First-principles data

According to LAK with a full core hole on r²SCAN geometries, an O atom (neighbours Ga at 1.87 Å (which has 4 O), Zn at 1.95 Å (4 O), Zn at 2.01 Å (4 O), Zn at 2.05 Å (4 O)) in amorphous gallium-zinc oxide (1:2 Ga:Zn) (no defects, quench #1, broadening = 1 eV, energy calibrated to expt. ZnO peak) (remark: not checked against measurements; a learned potential made the glass) has a peak cross-section of the O K-edge absorption (1st of 2 peaks) of 1.17 Mb and a peak cross-section of the O K-edge absorption (2nd of 2 peaks) of 0.40 Mb.
According to LAK with a full core hole on r²SCAN geometries, an O atom (neighbours Ga at 1.86 Å (which has 4 O), Ga at 1.87 Å (4 O), Ga at 1.92 Å (4 O); 2.36 Å from the defect) at an O vacancy (charge 0; the missing O was bonded to 3 Ga; nearest metals Ga at 1.6 Å, Ga at 1.8 Å, Ga at 2.1 Å, Ga at 3.1 Å and Ga at 3.3 Å) in Ga₂O₃ (amorphous) (spectral broadening 1 eV, measured ZnO peak used as the energy calibration standard) (remark: not checked against measurements; a learned potential made the glass) has a peak cross-section of the O K-edge absorption (1st of 4 peaks) of 1.00 Mb, a peak cross-section of the O K-edge absorption (2nd of 4 peaks) of 0.96 Mb, a peak cross-section of the O K-edge absorption (3rd of 4 peaks) of 0.69 Mb and a peak cross-section of the O K-edge absorption (4th of 4 peaks) of 0.51 Mb.
At the r²SCAN with a full core hole level, an O atom (neighbours In at 2.12 Å (which has 6 O), In at 2.16 Å (5 O), In at 2.20 Å (7 O), In at 2.27 Å (6 O)) in amorphous indium-gallium oxide (2:1 In:Ga) (no defects, quench #2, broadening = 1 eV, energy calibrated to expt. ZnO peak) (remark: not checked against measurements; a learned potential made the glass) shows a peak cross-section of the O K-edge absorption (1st of 3 peaks) of 1.09 Mb, a peak cross-section of the O K-edge absorption (2nd of 3 peaks) of 0.88 Mb and a peak cross-section of the O K-edge absorption (3rd of 3 peaks) of 0.39 Mb.
At the LAK with a full core hole on r²SCAN geometries level, an O atom (of a hydroxyl; neighbours Zn at 1.91 Å (which has 3 O), Zn at 1.95 Å (4 O); H at 0.968 Å; 0.97 Å from the defect) at interstitial H (charge +1; as a hydroxyl; nearest metals Zn at 2.5 Å, Zn at 2.6 Å, Ga at 3.3 Å, Zn at 3.4 Å and In at 3.4 Å) in low-density amorphous InGaZnO₄ (5.24 g/cm³) (spectral broadening 1 eV, measured ZnO peak used as the energy calibration standard) (remark: not checked against measurements; a learned potential made the glass; includes a lasting rearrangement of the glass) shows a peak cross-section of the O K-edge absorption (1st of 2 peaks) of 1.70 Mb and a peak cross-section of the O K-edge absorption (2nd of 2 peaks) of 0.65 Mb.